Calculated properties

According to PBEsol, orthorhombic LiNaH<sub>2</sub>Se<sub>2</sub> (Pnn2) (remark: doubtful: the cell and its end members may not have kept one structure) has an excess enthalpy over a mechanical mixture of Ama2 LiHSe and Ama2 NaHSe of 32.33 meV per atom.
At the PBEsol level, monoclinic Li<sub>3</sub>NaH<sub>4</sub>Se<sub>4</sub> (P2) (remark: doubtful: the cell and its end members may not have kept one structure) shows an excess enthalpy over a mechanical mixture of Ama2 LiHSe and Ama2 NaHSe of 7.291 meV per atom.